First-principles data

binary-encounter-Bethe (BEB) theory on Hartree-Fock orbitals with an ωB97M-V threshold run on gaseous RhH(CO), name: carbonylhydridorhodium (remark: not checked against measurements; Hartree-Fock's electronic state may differ from DFT's) finished: electron-impact ionization rate coefficient (Maxwellian electrons, kT = 2 eV) = 4.2e-16 m³/s, electron-impact ionization rate coefficient (Maxwellian electrons, kT = 3 eV) = 2.7e-15 m³/s, electron-impact ionization rate coefficient (Maxwellian electrons, kT = 5 eV) = 1.5e-14 m³/s, electron-impact ionization rate coefficient (Maxwellian electrons, kT = 10 eV) = 6.7e-14 m³/s
HSE06 run on zircon-type hafnium silicate, Si antisite on the Hf site, charge +2, spin 1, about C1 symmetry, nucleus: O with 1 Si at 1.57 Å and 1 Hf at 2.06 Å, 2.85 Å from the atom with the most spin (remark: a lower, rearranged state exists) finished: isotropic ¹⁷O hyperfine coupling a = -7.06 MHz, axial ¹⁷O hyperfine coupling b (A∥ = a + 2b) = -7.00 MHz, quadrupole coupling eQVzz/h of ¹⁷O = -3.13 MHz, field-gradient asymmetry η = 0.72, net spin on the atom (in its Voronoi cell) = 0.091 electrons, net s spin on the atom (in its PAW sphere) = 0.002 electrons
PBE0-D3(BJ)/SMD//B3LYP-D4 with no outer waters run on aqueous conversion of [In(C7H6N2)(OH)(H2O)4]²⁺ (octahedral, singlet, ligand bound by 1 ring N, protonated at ring N) to [In(C7H6N2)(OH)(H2O)5]²⁺ (pentagonal bipyramidal, singlet, ligand bound by 1 ring N, protonated at ring N), balanced by liquid water; ligand, in any protonation state: benzimidazole (remark: not checked against measurements) finished: standard Gibbs energy change at 25 °C = 21.9 kJ/mol
RPBE run on one adsorbed Ti atom on an Ni(111) substrate (remark: the same calculation in r2SCAN+rVV10 missed its lab check on metal adatoms) finished: adsorption energy from the free atom (negative if bound) = -4.891 eV
r2SCAN+rVV10 run on silicon (100)-(2×1) with a single hydrogen on each dimer atom, etch step (*Ge)2(*SiH)SiH + H2O2(g) → (*Ge)(*SiH)SiH(OH) + *Ge(OH) (H2O2 breaking the Si-Ge back bond; Ge in place of two of the site's Si neighbours), 1.18 nm² cell (remark: this method missed its lab check on barriers; a lower path may exist; a structure isn't fully relaxed) finished: activation barrier (from the adsorbed state) = 0.94 eV, transition-state energy (relative to the separated reactants) = 0.64 eV, reverse barrier = 4.13 eV, overall barrier (largest rise from any state to a later one) = 0.94 eV
LAK ΔSCF on r2SCAN geometries run on monoclinic HfO2(010) between Mo(110) electrodes, Mo atom (bonded to 1 O at 2.16 Å and 8 Mo at 2.61 to 3.13 Å; in the electrode's outer plane) in a stack (remark: atoms' shifts narrowly missed their lab check; one small model of the interface) finished: core-level Mo 3d5/2 binding energy (from the Fermi level, calibrated to one measured line) = 227.99 eV, core-level Mo 3d binding-energy shift (relative to the mean line inside the electrode) = -0.19 eV
r2SCAN+rVV10 run on W(CO)6 on the bare (010) surface of orthorhombic NiSi (Pnma, b the shortest lattice parameter), coverage 0.89 per nm², intact (remark: the thin slab distorts; the surface is metastable, as it has a lower form; a bond of the surface opens) finished: shortest bond from adsorbate C to surface Ni = 1.88 Å, shortest bond from adsorbate C to surface Si = 1.85 Å, shortest bond from adsorbate O to surface Si = 1.78 Å, largest change in W-C bond length on adsorption = 0.311 Å, largest change in C-O bond length on adsorption = 0.159 Å
detailed balance with unit sticking on r2SCAN+rVV10//rev-vdW-DF2 run on C2H4/Ir(111) (remark: the same calculation in rev-vdW-DF2 missed its lab check on binding energies) finished: log10 of the desorption rate constant in s⁻¹ (200 °C) = 0.4, log10 of the desorption rate constant in s⁻¹ (300 °C) = 3.2, log10 of the desorption rate constant in s⁻¹ (400 °C) = 5.2
r2SCAN run on low-density non-crystalline InGaZnO4 (mass density 5.24 g/cm³), O atom (bonded to 1 In and 3 Zn; 3.11 Å from the defect) at an O vacancy holding one H (charge -1; as H on metal; the missing O was bonded to 2 In and 2 Zn; nearest metals Zn at 2.1 Å, In at 2.2 Å, In at 2.3 Å, Zn at 2.3 Å and Ga at 3.4 Å) (remark: not checked against measurements; a learned potential made the glass; it may ionize in a larger cell; metals trap two of the electrons, and in HSE06 such forms are almost never as stable as charge +1; without the cell's charged background, about 0.2 eV higher per unit of positive charge; with the core hole its sign may differ) finished: initial-state O 1s binding-energy shift (relative to its element's mean in the defect-free film) = 0.03 eV, initial-state O 1s binding-energy shift (relative to the same atom without the defect) = 0.07 eV
r2SCAN run on single aluminum atom adsorbed on the Al/Au-terminated (10-1) facet of P21/m-structured AuAl, ideal cut, lowest-energy termination, cell with β = 92° (remark: not checked against measurements; may depend on the cell's size; this ideal face wouldn't be stable in equilibrium) finished: Vineyard attempt frequency (along [010]) = 2.6 THz, magnitude of the saddle's imaginary frequency (along [010]) = 1.4 THz
ωB97X-D3(BJ) run on gaseous Ru(PhEt)(chd), name: (1,3-cyclohexadiene)(ethylbenzene)ruthenium finished: Hirshfeld charge on the Ru atom = 0.32 e, Hirshfeld charge on the ethylbenzene ligand = -0.02 e, Hirshfeld charge on the 1,3-cyclohexadiene ligand = -0.30 e
r2SCAN run on polar orthorhombic (Pca21) Hf0.5Zr0.5O2 with Ga on 6.25% of the cation sites and compensating vacancies on 1.56% of the O sites, (111) film at -1% biaxial strain, one quasi-random Hf15Zr15Ga2O63 cell, single domain, axis 1 the long one and 3 along the polarization as counted from fluorite (remark: not checked against measurements) finished: elastic constant C44 = 75 GPa, elastic constant C55 = 53 GPa, elastic constant C66 = 97 GPa
PBEsol ΔSCF on r2SCAN+rVV10 geometries run on (101) face of alpha-cristobalite SiO2 carrying 4.9 hydroxyls per square nanometre as single silanols, O atom (bonded to C and Hf; accepting an H bond from O; one of 4 alike) of intact adsorbed Hf(OMe)4, coverage 0.61 per nm² (remark: not checked against measurements) finished: core-level O 1s binding-energy shift (relative to O bonded to C and Hf in gaseous Hf(OMe)4) = -0.26 eV
HSE06 on r2SCAN+rVV10 geometries run on polar orthorhombic (Pca21) HfO2 with Ce on 6.25% of the cation sites, (001) film at -3% biaxial strain, one quasi-random Hf30Ce2O64 cell, lowest unconstrained path found for polarization reversal in 32 formula units finished: theoretical band gap (at the transition state) = 4.10 eV
LAK run on Rh2B in Pnma, r2SCAN structure, axes b < a < c finished: ballistic conductance per area (across the (001) plane) = 0.482 ×10¹⁵ S/m², ballistic conductance per area (across the (100) plane) = 0.624 ×10¹⁵ S/m², ballistic conductance per area (across the (010) plane) = 0.678 ×10¹⁵ S/m², ballistic conductance per area (across the (110) plane) = 0.665 ×10¹⁵ S/m², ballistic conductance per area (across the (101) plane) = 0.600 ×10¹⁵ S/m², ballistic conductance per area (across the (011) plane) = 0.650 ×10¹⁵ S/m²
r2SCAN-D4/SMD//B3LYP-D4 run on the aqueous cleavage of the Ge-N bond of Ge(OH)3-NH2 (a cluster model of the oxidised surface of a nitride of Ge) by HF with H3O⁺, 3 further explicit waters, etchant at 1 mol/L, its parts already together, associative path (remark: this method missed its lab check) finished: Gibbs energy barrier at 25 °C (largest rise from the reactants or any minimum reached first) = 57.7 kJ/mol, log10 of the Eyring rate per bond in s⁻¹ (25 °C, 1 mol/L of preassociated etchant) = 2.7